Computed values

an O vacancy with added 2 H near the interface of SiO2 on Si(001) (model 3) (0.4 Å into the amorphous SiO2 from interface 1) was studied in HSE06 (remark: one site in one model), where its total spin magnetisation in charge state 0 equals 0.00 μB.
W on Zn's site with added H near the interface of amorphous HfO2 on amorphous InGaZn4O7 (0.3 Å into the amorphous HfO2 from interface 1) was studied in HSE06 (remark: one site in one model; the passivant doesn't stay bonded at the defect), where its total spin magnetisation in charge state +4 equals 1 μB and its peak single-atom spin from Hirshfeld population analysis, on W, in the +4 charge state equals 0.75 μB.